DFT results

PtAl2Se4 (#164) by rev-vdW-DF2 => density 5.60 g/cm³, energy above competing phases 194 meV/atom, states at Fermi level 0.39 per eV per atom
La2Cu3O6 (Cmmm) by r2SCAN+U+rVV10 => density 6.71 g/cm³, energy above competing phases 121 meV/atom, states at Fermi level 0.13 per eV per atom
Th2TiO6 (#15) by DFT-r2SCAN => density 7.96 g/cm³, energy above competing phases 98 meV/atom, cohesive energy 7.54 eV/atom
LiMgAl3Si9O24 (#146) by DFT-r2SCAN => density 1.86 g/cm³, energy above competing phases 103 meV/atom, cohesive energy 6.24 eV/atom
Ni2MnGa (#139) by DFT-r2SCAN => density 8.38 g/cm³, energy above competing phases -38 meV/atom, cohesive energy 4.23 eV/atom, states at Fermi level 0.35 per eV per atom; vs measured: Ni2MnGa (L21, Fm-3m): density 8.09 g/cm³ (powder, X-ray density from cell 5.835 A, X-ray diffraction)
Ca3MgCdSb2Te2 (#160) by r2SCAN+rVV10 => density 4.65 g/cm³, energy above competing phases 2 meV/atom, cohesive energy 3.52 eV/atom
Ga(OH)2Cl (#9) by DFT-r2SCAN => density 3.24 g/cm³, energy above competing phases 25 meV/atom, cohesive energy 3.81 eV/atom
Mg2InPN4 (I-42m) by r2SCAN+rVV10 => density 4.41 g/cm³, energy above competing phases 46 meV/atom, cohesive energy 4.50 eV/atom